| Compound | Case | Theory | Remark | Result |
|---|---|---|---|---|
| amorphous HfO2 with 6.7×10¹⁴ OH/cm² | tetrakis(ethylmethylamido)hafnium adsorbed on a full inhibitor layer of ethanol (bound by EtOH + OH* → C2H5O* + H2O; 5.9 per nm²), 1.19 nm² cell | transition-state theory on r2SCAN+rVV10 | not checked against measurements; crowded by its periodic images; one patch of a glass that a learned potential made; with estimated vibrations | Arrhenius activation energy of molecular desorption at 250 °C 0.83 eV; base-10 logarithm of the Arrhenius A factor for non-dissociative desorption in s⁻¹ at 250 °C 20.4; log10 k_des (k_des in s⁻¹) for desorption of the intact molecule at 150 °C 10.6; log10 k_des (k_des in s⁻¹) for desorption of the intact molecule at 250 °C 12.5 |
| amorphous SiO2 with 4.1×10¹⁴ OH/cm² | reaction [C6H5O]* + HfCl4 → Cl* + [C6H5O]HfCl3 at a full inhibitor layer of phenol (bound by phenol + OH* → C6H5O* + H2O; 4.1 per nm²), less one molecule per cell,, 1.45 nm² cell, gas at 10 Pa | transition-state theory on r2SCAN+rVV10 | not checked against measurements; an unconfirmed saddle; one patch of a glass that a learned potential made; the slab has a lower form; with estimated vibrations | log10 of the pre-exponential factor for the reaction from the adsorbed state in s⁻¹ at 250 °C 11.4; log10(k/s⁻¹) from the adsorbed state at 250 °C -0.6 |